When platinum on the silicon site (Pt_Si) in beta-silicon nitride (space group P6₃/m, No. 176) is calculated with G0W0@r²SCAN + r²SCAN relaxation energies (remark: spin-orbit coupling matters here, and is left out; less sure for a partly filled d or f shell; a charge may not be stable; the host's gap may be too narrow; not converged with the cell's size; not checked against measurements), the (-2/-1) CTL above the VBM is 3.62 eV.